r2SCAN+rVV10 with HSE06 band edges predicts that O incorporated on the Bi sublattice in orthorhombic Sr2MgBiSb (Cmc21) has a ZPL (h⁺ capture at q = 0) of 0.79 eV, a Franck-Condon shift dFC for capture of a hole by a center of charge 0 of 0.36 eV, a mean phonon energy ħω for hole capture at q = 0 of 27 meV, a S (Huang–Rhys, lower bound) for h⁺ capture at q = 0 of 13.4, a classical barrier for nonradiative hole capture in charge state 0 of 0.14 eV and an emission peak energy for radiative hole capture in charge state 0 of 0.44 eV.
DFT-r2SCAN gives a (010)-oriented surface of monoclinic Hf3O3N2 (Cm) (Hf3O3N2-terminated, with Hf3O3N2 beneath) an outward relaxation of surface N atoms relative to the slab center of -0.01 Å.
DFT-r2SCAN gives a pair made of Al incorporated on the Si sublattice and H in an interstitial position in hafnon (hafnium orthosilicate) a donor level (1+/0) above Ev of -0.56 eV and a transition level (0/2-) above Ev of 4.39 eV.
r2SCAN+U gives the (221) surface of CrO (Cccm) (ending in half a plane of Cr over O, from the bulk band edges) a valence band maximum below the vacuum level of 4.5 eV.
r2SCAN+rVV10 with HSE06 band edges gives Fe incorporated on the Lu sublattice in rhombohedral TlLuTe2 (R-3m) (remark: further charges may be stable) a ZPL (h⁺ capture at q = -2) of 0.62 eV and a Franck-Condon shift dFC for capture of a hole by a center of charge -2 of 0.87 eV.
DFT-r2SCAN predicts that a (100)-oriented surface of orthorhombic K2CrO4 (potassium chromate(VI)) (Pnma) (K-terminated, with 3 O, Cr and KO beneath) has an outward relaxation of surface K atoms relative to the slab center of 0.07 Å.
DFT-r2SCAN gives a (0001)-oriented surface of hexagonal Ni2P (dinickel phosphide) (P-62m) (Ni3P-terminated, with Ni3P2 beneath and, on the other side, Ni3P2-terminated, with Ni3P beneath) an avg. surface energy γs of 1.45 J/m^2 and a mean direction-averaged surface stress (tensile positive) of 0.8 N/m.
r2SCAN with HSE06 band edges predicts that N incorporated on the O sublattice in orthorhombic BaSi2O5 (barium disilicate) (Pnma) (direct coordinates 0.34 0.25 0.04, Wyckoff symbol 4c) (remark: further charges may be stable) has a zero-phonon line (ZPL) for electron capture at q = 0 of 4.02 eV, a reorganisation energy λ for electron capture by a centre of charge 0 of 1.29 eV, a mean phonon energy Eph for capture of an electron by the 0 charge state of 85 meV, a lower limit of the Huang-Rhys parameter for electron capture at q = 0 of 15.2, a classical electron capture barrier for charge state 0 of 1.44 eV and a peak emission energy Eem for electron capture at charge 0 (if radiative) of 2.73 eV.
r2SCAN+rVV10 with HSE06 band edges gives Cl incorporated on the O sublattice in monoclinic Tl2TeO3 (thallium tellurite) (P21/c) (crystallographic site 4e at (0.11, 0.7, 0.34), synthesis conditions most favoring the defect) (remark: further charges may be stable) an energy of formation for net charge +1 with the electron chemical potential at the VBM of -0.43 eV and an energy of formation for net charge -1 with the electron chemical potential at the VBM of 4.39 eV.
r2SCAN+rVV10 predicts that a (10-1)-oriented surface of monoclinic Ba2GaSnAs (P21/m) (Sn-terminated, with Ba beneath) has a γ_surf of 0.5 J/m^2.
r2SCAN with HSE06 band edges gives Nb incorporated on the Hf sublattice in orthorhombic Er2HfS5 (Pnma) an unpaired electron number in the q = +1 state of 0.00, an unpaired electron number in the q = 0 state of 1 and an unpaired electron number in the q = -1 state of 2.
DFT-r2SCAN predicts that a (001)-oriented surface of monoclinic BaIn2O4 (P21/c) (O-terminated, with BaIn2O2 beneath) has an ESS − EV (filled surface states) of 0.17 eV and a directionally averaged tensile surface stress of 0.5 N/m.
DFT-r2SCAN predicts that a (11-20)-oriented surface of rhombohedral gallium trifluoride (terminated by a half-occupied layer of F, with a half-occupied layer of F and F beneath) has a γ_surf of 0.9 J/m^2.
DFT-r2SCAN gives a (10-10)-oriented surface of hexagonal PuGa2 (P6/mmm) (terminated by a half-occupied layer of Pu, with Ga beneath) an electron work function of 2.9 eV.
DFT-r2SCAN predicts that a (0001)-oriented surface of rhombohedral Sc2SeS (R3m) (terminated by a half-occupied layer of Se, with Sc beneath) has an avg. surface energy γs of 1.25 J/m^2 and a mean direction-averaged surface stress (tensile positive) of 0.4 N/m.
DFT-HSE06 gives a pair made of F incorporated on the O sublattice and Sc incorporated on the Hf sublattice in monoclinic HfZrO4 (HZO) (Pc) (compositionally ordered alloy) a complex binding energy (positive = bound) for F_{O}^• + Sc_{Hf}^× → (F_{O}-Sc_{Hf})^• of 0.23 eV, a complex binding energy (positive = bound) for F_{O}^• + Sc_{Hf}′ → (F_{O}-Sc_{Hf})^× of 0.47 eV, a complex binding energy (positive = bound) for F_{O}^× + Sc_{Hf}′ → (F_{O}-Sc_{Hf})′ of 0.27 eV and a complex binding energy (positive = bound) for F_{O}′ + Sc_{Hf}′ → (F_{O}-Sc_{Hf})′′ of 0.09 eV.